Relaxed structures from a DFT study of a Ga vacancy near the interface of pseudomorphic In0.5Ga0.5As on InP(001)

They can include metastable forms and reference structures, such as a clean host or a free molecule. Learned potentials proposed many of the starting structures, and made any amorphous part.

A periodic cell (As56Ga23In72P40, charge -3), relaxed in HSE06:
191
Lattice="11.8138 0 0 0 11.8138 0 0 0 35.5036" pbc="T T T"
As 4.375 1.563 0.757
As 10.282 1.557 0.754
As 1.528 4.345 0.752
As 7.435 4.344 0.756
As 4.378 7.469 0.752
As 10.285 7.47 0.756
As 1.53 10.251 0.757
As 7.437 10.256 0.754
In 5.908 0.003 2.231
Ga 8.854 2.945 2.248
Ga 2.947 2.953 2.25
In -0.001 5.903 2.227
In 5.907 5.91 2.227
Ga 2.958 8.86 2.25
Ga 8.865 8.869 2.248
In 11.812 11.81 2.231
As 1.594 1.465 3.69
As 7.503 1.464 3.698
As 4.305 4.442 3.685
As 10.217 4.427 3.679
As 1.601 7.37 3.685
As 7.503 7.385 3.679
As 4.311 10.348 3.69
As 10.217 10.349 3.698
Ga 2.953 0 5.194
Ga 8.86 0 5.214
In 11.793 2.929 5.189
In 5.894 2.953 5.182
Ga 2.953 5.906 5.191
Ga 8.86 5.906 5.159
In 0.012 8.859 5.182
In 5.927 8.883 5.189
As 4.321 1.46 6.641
As 1.58 4.424 6.625
As 7.483 4.461 6.603
As 4.326 7.389 6.625
As 10.236 7.352 6.603
As 1.584 10.353 6.641
As 10.215 1.472 6.661
As 7.505 10.341 6.66
Ga 2.929 2.93 8.113
Ga 8.751 2.934 8.127
In 5.91 5.918 8.133
In 11.809 5.894 8.133
Ga 2.977 8.883 8.112
Ga 8.968 8.878 8.127
In 5.994 0.098 8.19
In 11.726 11.715 8.19
As 1.542 1.47 9.566
As 4.307 4.414 9.559
As 10.213 4.399 9.557
As 1.599 7.399 9.559
As 7.506 7.413 9.557
As 4.364 10.343 9.565
As 7.67 1.402 9.673
As 10.049 10.41 9.673
In 5.976 2.901 10.935
In 11.744 8.912 10.935
Ga 2.953 0 11.008
Ga 2.953 5.907 11.016
Ga 8.86 5.907 11.008
In 11.714 2.868 11.121
In 6.006 8.945 11.121
As 10.025 1.317 12.359
As 7.696 10.497 12.358
As 4.361 1.457 12.47
As 1.572 4.422 12.464
As 7.494 4.428 12.48
As 4.334 7.391 12.464
As 10.226 7.386 12.48
As 1.545 10.357 12.469
In 11.732 0.09 13.882
Ga 2.966 2.937 13.886
Ga 8.945 2.912 13.856
In 5.915 5.908 13.944
In 11.806 5.906 13.944
Ga 2.941 8.877 13.886
Ga 8.776 8.903 13.856
In 5.989 11.725 13.881
As 1.593 1.491 15.391
As 7.505 1.505 15.383
As 4.311 4.401 15.403
As 10.21 4.41 15.416
As 1.595 7.414 15.403
As 7.51 7.405 15.416
As 4.314 10.324 15.391
As 10.215 10.31 15.383
Ga 2.954 0.001 16.814
Ga 8.86 0.001 16.795
Ga 2.953 5.908 16.82
Ga 8.86 5.908 16.837
In 5.919 2.938 16.87
In 0.006 2.953 16.871
In 5.901 8.862 16.871
In 11.802 8.877 16.87
As 4.367 1.385 18.334
As 10.275 1.383 18.327
As 1.539 4.524 18.335
As 7.442 4.517 18.34
As 4.368 7.292 18.335
As 10.279 7.299 18.34
As 1.54 10.43 18.333
As 7.445 10.433 18.327
In 5.908 -0.001 19.916
In 11.812 0.003 19.916
In 8.864 2.949 19.873
In 2.955 2.954 19.875
In 0 5.91 19.921
In 5.907 5.906 19.921
In 2.952 8.861 19.875
In 8.857 8.867 19.873
P 1.47 1.498 21.396
P 7.379 1.495 21.397
P 4.436 4.411 21.399
P 10.343 4.409 21.396
P 1.471 7.405 21.399
P 7.377 7.406 21.396
P 4.436 10.317 21.396
P 10.342 10.32 21.397
In 2.953 0.001 22.839
In 8.86 0.001 22.843
In 2.953 5.908 22.843
In 8.86 5.908 22.839
In 0 2.954 22.878
In 5.909 2.953 22.877
In 5.907 8.861 22.878
In 11.812 8.863 22.877
P 4.425 1.47 24.348
P 10.332 1.471 24.35
P 1.482 4.438 24.349
P 7.389 4.438 24.348
P 4.425 7.378 24.35
P 10.331 7.378 24.348
P 1.482 10.346 24.348
P 7.388 10.345 24.35
In 0 0.001 25.817
In 5.906 0.001 25.817
In 2.954 2.954 25.816
In 8.86 2.955 25.816
In -0.001 5.908 25.817
In 5.907 5.907 25.817
In 2.953 8.862 25.816
In 8.86 8.861 25.816
P 1.475 1.478 27.297
P 7.382 1.478 27.297
P 4.431 4.431 27.297
P 10.338 4.431 27.298
P 1.475 7.385 27.297
P 7.382 7.384 27.298
P 4.431 10.338 27.298
P 10.338 10.338 27.297
In 2.953 0.001 28.774
In 8.86 0.001 28.774
In -0.001 2.954 28.773
In 5.906 2.954 28.773
In 2.953 5.908 28.774
In 8.86 5.908 28.774
In 0 8.861 28.773
In 5.906 8.861 28.773
P 4.424 1.484 30.246
P 10.331 1.484 30.246
P 1.481 4.424 30.246
P 7.388 4.424 30.245
P 4.425 7.391 30.246
P 10.332 7.391 30.246
P 1.482 10.331 30.246
P 7.388 10.331 30.246
In 0 0 31.712
In 5.906 0.001 31.712
In 2.952 2.954 31.749
In 8.859 2.955 31.748
In -0.001 5.907 31.713
In 5.907 5.908 31.713
In 2.954 8.862 31.749
In 8.86 8.86 31.748
P 1.47 1.456 33.197
P 7.376 1.458 33.196
P 4.435 4.451 33.196
P 10.341 4.452 33.197
P 1.471 7.364 33.196
P 7.378 7.364 33.197
P 4.435 10.359 33.197
P 10.343 10.357 33.196
In 2.953 0 34.717
In 8.86 0 34.711
In 5.904 2.954 34.669
In 11.81 2.952 34.669
In 2.953 5.907 34.713
In 8.86 5.907 34.717
In 0.001 8.86 34.669
In 5.909 8.863 34.669

A periodic cell (As56Ga23In72P40, charge +2, net moment 1 μB), relaxed in HSE06:
191
Lattice="11.8138 0 0 0 11.8138 0 0 0 35.5036" pbc="T T T"
As 10.295 1.517 0.748
As 4.388 1.521 0.768
As 1.541 4.293 0.758
As 7.452 4.294 0.759
As 4.385 7.433 0.75
As 10.299 7.41 0.768
As 1.544 10.207 0.752
As 7.444 10.202 0.758
Ga 2.958 2.906 2.228
Ga 8.867 2.885 2.213
In 0.002 5.828 2.205
In 5.907 5.857 2.174
Ga 2.96 8.812 2.213
Ga 8.868 8.803 2.209
In 0.02 11.775 2.179
In 5.921 11.766 2.196
As 1.609 1.405 3.702
As 7.522 1.404 3.702
As 10.244 4.318 3.706
As 4.322 4.397 3.681
As 1.607 7.309 3.67
As 7.52 7.298 3.675
As 4.306 10.312 3.689
As 10.223 10.312 3.661
In 5.912 2.901 5.125
Ga 8.852 5.778 5.108
Ga 2.959 5.852 5.14
In 0.021 8.835 5.077
In 5.905 8.797 5.089
In 0.002 2.82 5.21
Ga 2.967 11.78 5.181
Ga 8.912 11.771 5.153
As 10.28 7.266 6.524
As 7.511 4.337 6.642
As 1.59 4.375 6.612
As 4.35 7.323 6.595
As 1.59 10.261 6.623
As 7.488 10.32 6.61
As 4.352 1.438 6.652
As 10.269 1.29 6.77
Ga 8.588 8.486 7.726
Ga 2.988 8.802 8.032
Ga 2.947 2.915 8.073
Ga 8.906 2.883 8.107
In 0.017 5.842 8.092
In 5.897 5.829 8.071
In 5.91 11.762 8.15
In 0.03 11.563 8.298
As 1.588 7.393 9.5
As 1.57 1.46 9.576
As 4.286 4.413 9.559
As 10.216 4.413 9.561
As 7.468 7.372 9.559
As 4.265 10.325 9.556
As 7.488 1.478 9.652
In 0.051 9.067 10.82
Ga 2.961 0.048 11.039
As 8.984 0.008 11.006
In 0.002 2.965 11.033
Ga 2.945 5.94 11.024
Ga 8.9 5.943 11.007
In 5.907 8.931 11.008
In 5.885 3.021 11.102
As 10.257 7.558 12.331
As 4.293 1.528 12.512
As 10.156 1.544 12.543
As 1.557 4.494 12.489
As 7.481 4.543 12.492
As 4.325 7.428 12.475
As 1.561 10.422 12.473
As 7.479 10.488 12.487
In 11.795 6.044 13.917
Ga 2.934 8.899 13.925
Ga 8.891 8.941 13.899
In 11.793 0.035 14.011
In 5.868 0.117 14.041
Ga 2.923 3.021 13.957
Ga 8.785 3.07 13.988
In 5.885 5.98 14.015
As 1.565 1.57 15.421
As 4.298 4.453 15.429
As 10.22 4.513 15.381
As 1.583 7.47 15.414
As 7.507 7.505 15.386
As 4.29 10.356 15.408
As 10.204 10.356 15.437
As 7.491 1.579 15.461
Ga 2.931 0.052 16.863
Ga 8.854 0.055 16.887
In 11.791 3.04 16.922
Ga 2.94 5.957 16.868
Ga 8.852 5.986 16.852
In 5.901 8.921 16.929
In 11.809 8.908 16.947
In 5.881 3.019 16.97
As 10.271 1.448 18.341
As 1.531 4.578 18.35
As 7.448 4.593 18.341
As 4.364 7.339 18.336
As 4.346 1.422 18.352
As 10.265 7.337 18.352
As 1.534 10.481 18.351
As 7.435 10.484 18.353
In 2.936 2.994 19.922
In 8.847 3.004 19.918
In 2.948 8.9 19.917
In 8.848 8.904 19.923
In 5.891 0.042 19.969
In 11.803 0.051 19.959
In 11.801 5.948 19.968
In 5.897 5.954 19.962
P 1.464 1.532 21.408
P 7.37 1.536 21.4
P 4.432 4.444 21.398
P 10.338 4.443 21.406
P 1.467 7.44 21.402
P 7.372 7.44 21.406
P 4.431 10.348 21.407
P 10.34 10.356 21.399
In 2.945 0.026 22.874
In 8.851 0.03 22.868
In 5.897 2.983 22.907
In 11.803 2.981 22.912
In 2.946 5.934 22.87
In 8.851 5.935 22.873
In 5.899 8.888 22.912
In 11.806 8.891 22.904
P 4.423 1.489 24.354
P 10.328 1.488 24.355
P 1.481 4.457 24.354
P 7.386 4.456 24.355
P 4.423 7.395 24.354
P 10.331 7.398 24.352
P 1.479 10.363 24.355
P 7.388 10.365 24.354
In 5.902 0.013 25.834
In 11.807 0.012 25.834
In 2.948 2.966 25.833
In 8.854 2.965 25.834
In 5.901 5.919 25.834
In 11.808 5.92 25.833
In 2.948 8.872 25.833
In 8.856 8.873 25.832
P 1.476 1.48 27.303
P 7.384 1.48 27.304
P 4.432 4.433 27.303
P 10.34 4.433 27.303
P 1.477 7.387 27.303
P 7.384 7.387 27.302
P 4.433 10.34 27.303
P 10.339 10.34 27.303
In 11.811 2.949 28.777
In 5.904 2.95 28.776
In 2.951 5.903 28.777
In 8.857 5.902 28.776
In 5.905 8.856 28.776
In 11.811 8.857 28.775
In 2.951 11.81 28.777
In 8.858 11.81 28.777
P 10.336 7.377 30.25
P 4.429 1.472 30.251
P 10.337 1.469 30.255
P 1.486 4.41 30.252
P 7.392 4.41 30.253
P 4.43 7.378 30.253
P 1.485 10.317 30.252
P 7.394 10.317 30.252
In 2.955 2.934 31.738
In 8.86 2.933 31.738
In 0 5.888 31.699
In 5.907 5.886 31.703
In 2.954 8.841 31.738
In 8.861 8.838 31.737
In 0.001 11.791 31.706
In 5.908 11.796 31.7
P 1.48 1.427 33.203
P 7.383 1.427 33.205
P 4.442 4.423 33.206
P 10.35 4.424 33.2
P 1.477 7.333 33.202
P 7.385 7.334 33.204
P 4.443 10.333 33.2
P 10.351 10.322 33.207
In 0.003 2.921 34.64
In 5.909 2.918 34.648
In 5.909 8.828 34.639
In 2.953 5.871 34.692
In 8.863 5.869 34.691
In 0.003 8.817 34.651
In 2.962 11.782 34.692
In 8.863 11.774 34.689

A periodic cell (As112Ga47In144P80, charge +3), relaxed in HSE06:
383
Lattice="11.8138 11.8138 0 -11.8138 11.8138 0 0 0 35.5036" pbc="T T T"
As -1.525 1.548 0.736
As 1.548 4.321 0.739
As -7.445 7.469 0.736
As -1.53 7.46 0.73
As 4.379 7.463 0.742
As -4.373 10.235 0.73
As 1.543 10.23 0.733
As 7.447 10.227 0.744
As -7.436 13.376 0.741
As -1.536 13.377 0.732
As 4.367 13.373 0.742
As -4.368 16.139 0.744
As 1.531 16.142 0.74
As 7.442 16.138 0.735
As -1.535 19.276 0.746
As 1.539 22.05 0.74
In 0.007 5.89 2.147
In 0.014 11.814 2.135
In 5.896 17.702 2.148
Ga -2.966 8.832 2.187
Ga 2.96 8.848 2.209
In -11.803 11.802 2.172
In -5.902 11.803 2.156
In 5.913 11.805 2.154
Ga 8.856 14.735 2.196
Ga -8.851 14.754 2.223
Ga -2.95 14.753 2.215
Ga 2.95 14.761 2.213
In -5.898 17.71 2.169
In 0.001 17.707 2.169
Ga -2.948 20.659 2.225
Ga 2.949 20.661 2.213
As -1.58 4.408 3.632
As -1.594 10.345 3.622
As 4.323 4.441 3.674
As -4.314 7.34 3.654
As 1.612 7.333 3.657
As 4.324 10.341 3.66
As -7.508 10.362 3.659
As 10.22 10.353 3.666
As -10.196 13.249 3.677
As -4.307 13.252 3.672
As 1.591 13.252 3.67
As 7.503 13.251 3.664
As -1.604 16.253 3.678
As 4.305 16.258 3.663
As -4.3 19.149 3.679
As 1.593 19.166 3.668
In -0.006 8.848 5.036
In 0.008 2.927 5.104
Ga -2.976 5.821 5.076
In -5.94 8.829 5.071
In 5.926 8.851 5.106
Ga -2.937 11.773 5.098
Ga 2.985 11.812 5.12
Ga 8.864 11.803 5.145
In -5.898 14.756 5.117
In 0.002 14.765 5.105
In 5.899 14.75 5.09
Ga 2.946 17.71 5.137
In -0.002 20.669 5.105
Ga 2.966 5.891 5.153
Ga -8.847 11.799 5.171
Ga -2.945 17.705 5.176
As -1.535 7.289 6.514
As -4.329 4.4 6.597
As 1.605 4.393 6.599
As 4.343 7.374 6.602
As -10.233 10.322 6.608
As -4.333 10.334 6.595
As 1.619 10.251 6.57
As 7.5 10.321 6.603
As -7.456 13.283 6.631
As -1.632 13.269 6.629
As 4.321 13.29 6.61
As 10.233 13.285 6.598
As -4.314 16.199 6.637
As 1.578 16.232 6.61
As -1.584 19.206 6.611
As 4.311 19.197 6.603
Ga -3.254 8.478 7.703
In 0.304 12.069 7.814
In 5.879 17.688 8.046
In -0.001 5.828 8.074
Ga 3.022 8.853 8.082
In -5.909 11.787 8.131
In 5.928 11.815 8.06
Ga -8.85 14.745 8.085
Ga 8.852 14.735 8.056
Ga -2.936 14.777 8.141
Ga 2.984 14.801 8.061
In -5.887 17.716 8.085
In 0.006 17.736 8.07
Ga -2.947 20.678 8.079
Ga 2.936 20.663 8.065
In -0.004 23.619 8.074
As -1.59 4.385 9.54
As 4.335 4.413 9.543
As 1.634 7.332 9.486
As 4.348 10.334 9.547
As 10.223 10.337 9.549
As -10.226 13.285 9.545
As 7.503 13.283 9.548
As -4.311 19.203 9.549
As -4.329 7.369 9.562
As -7.534 10.337 9.553
As 1.63 13.335 9.609
As 4.322 16.246 9.568
As -1.59 16.274 9.564
As 1.587 19.204 9.553
As -4.313 13.281 9.655
In 0.008 2.931 11.036
Ga -2.938 5.851 10.985
Ga 2.988 5.87 11.037
In -5.913 8.913 11.003
In 5.928 8.858 11.038
Ga -8.889 11.82 11.032
As -2.817 11.794 10.992
Ga 3.02 11.812 11.01
Ga 8.866 11.81 11.02
In -0.023 14.806 11.034
In 5.926 14.762 11.019
Ga 2.954 17.743 11.016
Ga -2.958 17.752 11.038
In -0.005 20.683 11.025
In -5.938 14.797 11.106
In 0.304 8.599 11.281
As -4.32 4.45 12.487
As 1.567 4.452 12.491
As -1.638 7.404 12.462
As 4.313 7.391 12.489
As -10.239 10.351 12.496
As 1.613 10.419 12.524
As 7.497 10.354 12.495
As -4.323 10.463 12.48
As -7.541 13.303 12.506
As -1.655 13.338 12.533
As 4.335 13.293 12.495
As 10.226 13.278 12.493
As -4.344 16.303 12.51
As 1.585 16.267 12.498
As -1.584 19.203 12.499
As 4.346 19.214 12.484
Ga -2.95 2.956 13.937
Ga -8.858 8.876 13.94
Ga 2.957 14.782 13.94
Ga 2.923 2.979 13.973
In -5.905 5.92 13.984
In -0.007 5.92 13.998
In 5.884 5.942 14.02
Ga -2.946 8.932 13.953
Ga 2.977 8.865 13.981
Ga 8.86 8.873 13.954
In -0.035 11.836 14.018
In 5.921 11.822 13.992
In 11.807 11.818 13.998
In -5.952 11.898 14.027
Ga -3.032 14.84 14.006
In -0.001 17.742 13.995
As -1.61 4.425 15.42
As 4.295 4.423 15.441
As -4.313 7.45 15.399
As 1.585 7.427 15.432
As -7.503 10.323 15.426
As 4.318 10.335 15.439
As 10.215 10.319 15.436
As -10.233 13.326 15.438
As 1.584 13.341 15.419
As 7.507 13.331 15.428
As -1.595 16.242 15.44
As 4.314 16.232 15.422
As -4.314 19.243 15.44
As 1.605 19.236 15.425
As -1.601 10.336 15.458
As -4.332 13.346 15.47
In -0.009 2.973 16.935
Ga -2.955 5.939 16.866
Ga 2.944 5.92 16.891
In -5.909 8.878 16.934
In 5.908 8.874 16.948
Ga -8.866 11.83 16.881
Ga -2.967 11.84 16.909
Ga 2.941 11.829 16.876
Ga 8.861 11.825 16.878
In -0.005 14.786 16.944
In 5.908 14.78 16.927
Ga -2.961 17.742 16.89
Ga 2.955 17.733 16.873
In 0.003 20.684 16.931
In 0.003 8.871 16.955
In -5.933 14.8 16.969
As -4.372 4.547 18.34
As 4.365 13.213 18.346
As 1.525 4.537 18.361
As -1.544 7.306 18.359
As 4.363 7.306 18.36
As -10.278 10.44 18.354
As -4.379 10.441 18.365
As 1.533 10.449 18.361
As 7.442 10.448 18.36
As -7.456 13.208 18.368
As -1.537 13.217 18.367
As 10.272 13.214 18.354
As -4.374 16.358 18.368
As 1.539 16.352 18.354
As -1.534 19.119 18.358
As 4.373 19.116 18.35
In -2.96 2.972 19.913
In 2.942 2.966 19.929
In -8.861 8.87 19.918
In -2.959 8.873 19.929
In 2.949 8.873 19.927
In 8.859 8.873 19.921
In -2.961 14.783 19.931
In 2.952 14.778 19.919
In -0.003 0.013 19.962
In -5.908 5.918 19.964
In -0.008 5.919 19.973
In 5.899 5.924 19.975
In -5.915 11.827 19.977
In -0.004 11.826 19.977
In 5.899 11.828 19.964
In -0.001 17.732 19.968
P 1.463 1.506 21.412
P -1.478 4.419 21.41
P -4.44 7.413 21.411
P 1.464 7.417 21.411
P 7.375 7.419 21.411
P -7.382 10.322 21.412
P -1.474 10.326 21.414
P 4.433 10.329 21.41
P -4.44 13.322 21.414
P 1.47 13.324 21.411
P 7.372 13.327 21.402
P -7.384 16.233 21.412
P -1.47 16.234 21.412
P 4.436 16.233 21.406
P 1.471 19.228 21.408
P -1.471 22.142 21.406
In -0.008 2.961 22.909
In -2.959 5.915 22.874
In 2.947 5.916 22.873
In -5.911 8.867 22.911
In -0.004 8.869 22.913
In 5.904 8.872 22.909
In -8.865 11.821 22.872
In -2.958 11.822 22.876
In 2.951 11.823 22.873
In 8.855 11.826 22.864
In -5.913 14.777 22.911
In -0.002 14.776 22.911
In 5.904 14.777 22.907
In -2.956 17.731 22.871
In 2.952 17.728 22.87
In -0.002 20.684 22.905
P -4.428 4.443 24.358
P 1.477 4.444 24.355
P -1.485 7.382 24.358
P 4.422 7.385 24.354
P -10.334 10.35 24.356
P -4.427 10.349 24.358
P 1.48 10.352 24.357
P 7.388 10.354 24.353
P -7.392 13.289 24.356
P -1.483 13.29 24.357
P 4.424 13.291 24.356
P 10.326 13.289 24.355
P -4.427 16.259 24.355
P 1.482 16.258 24.356
P -1.482 19.199 24.354
P 4.423 19.195 24.357
In -0.004 0.005 25.829
In -2.957 2.957 25.831
In 2.949 2.958 25.829
In -5.91 5.911 25.832
In -0.004 5.91 25.832
In 5.904 5.913 25.828
In -8.864 8.864 25.829
In -2.957 8.864 25.832
In 2.951 8.865 25.83
In 8.858 8.867 25.827
In -5.911 11.818 25.831
In -0.003 11.819 25.832
In 5.905 11.819 25.83
In -2.957 14.773 25.829
In 2.951 14.772 25.831
In -0.002 17.726 25.828
P 1.473 1.479 27.299
P -1.477 4.431 27.302
P 4.43 4.433 27.297
P -4.433 7.385 27.302
P 1.474 7.386 27.3
P 7.381 7.388 27.297
P -7.384 10.339 27.3
P -1.477 10.339 27.3
P 4.431 10.34 27.299
P 10.337 10.34 27.299
P -4.433 13.293 27.298
P 1.475 13.293 27.301
P 7.381 13.292 27.302
P -1.476 16.247 27.298
P 4.43 16.246 27.302
P 1.474 19.2 27.3
In -0.002 2.953 28.771
In -2.956 5.905 28.772
In 2.952 5.907 28.77
In -5.91 8.86 28.77
In -0.002 8.86 28.77
In 5.906 8.861 28.769
In -8.863 11.814 28.769
In -2.956 11.815 28.769
In 2.953 11.814 28.77
In 8.859 11.813 28.771
In -5.909 14.769 28.767
In -0.002 14.769 28.768
In 5.905 14.767 28.772
In -2.956 17.722 28.767
In 2.951 17.721 28.771
In -0.003 20.675 28.768
P -1.481 1.48 30.246
P 1.483 4.42 30.243
P -7.39 7.389 30.245
P -1.481 7.388 30.244
P 4.426 7.389 30.243
P -4.426 10.328 30.243
P 1.483 10.328 30.244
P 7.389 10.327 30.245
P -7.389 13.297 30.241
P -1.483 13.297 30.242
P 4.425 13.295 30.246
P -4.426 16.236 30.241
P 1.48 16.235 30.244
P 7.389 16.233 30.247
P -1.483 19.203 30.242
P 1.481 22.142 30.243
In 0 5.902 31.691
In -2.956 8.856 31.726
In 2.954 8.856 31.728
In -5.909 11.811 31.689
In -0.001 11.812 31.687
In 5.908 11.81 31.692
In -8.86 14.763 31.728
In -2.956 14.765 31.725
In 2.951 14.764 31.727
In 8.859 14.76 31.731
In -5.906 17.718 31.69
In -0.002 17.719 31.69
In 5.904 17.716 31.691
In -2.954 20.668 31.729
In 2.95 20.671 31.728
In 0 23.622 31.694
P -1.467 4.443 33.19
P 4.44 4.446 33.189
P -4.436 7.356 33.188
P 1.474 7.354 33.19
P 10.346 10.348 33.191
P -7.379 10.355 33.187
P -1.47 10.353 33.186
P 4.439 10.351 33.19
P -10.339 13.262 33.19
P -4.436 13.264 33.188
P 1.47 13.263 33.189
P 7.379 13.26 33.195
P -1.472 16.262 33.187
P 4.434 16.259 33.19
P -4.435 19.168 33.191
P 1.469 19.171 33.19
In 0.003 2.944 34.632
In -5.913 8.851 34.624
In 0.001 8.853 34.624
In 5.909 8.852 34.633
In -5.904 14.761 34.631
In -0.001 14.764 34.625
In 5.902 14.758 34.63
In -0.001 20.664 34.638
In -2.956 5.893 34.672
In 2.958 5.898 34.678
In -8.858 11.807 34.68
In -2.953 11.806 34.67
In 2.956 11.808 34.673
In 8.862 11.798 34.68
In -2.953 17.712 34.681
In 2.949 17.713 34.677
